Simulation summary

Calculations on Al2La6S14Si (P3) with r2SCAN yield a wavenumber ν̃ of the most intense IR line of 261 cm^-1, an intensity of the strongest IR band of 1859 km/mol, a total infrared absorption intensity of 12572 km/mol and a frequency of the highest polar LO mode of 554 cm^-1.
With r2SCAN, we obtain for AlCu7 (Fm-3m) a rate of change of the top mode's frequency with pressure of 4.0 cm-1/GPa, a γi of the highest-frequency mode of 1.95, a minimum mode Grüneisen parameter for frequencies at or above 50 cm-1 of 1.5 and a B0 of 156 GPa.
Calculations on AgInLi2 (F-43m) with r2SCAN yield an energy below which phonons contribute half of the electrical resistivity at 77 K of 7.7 meV.
With r2SCAN, we obtain for GeO8WY2 (I-4) a refractive index n⊥ for polarisation normal to c of 2.068 and a refractive index for polarisation parallel to the c-axis of 2.003.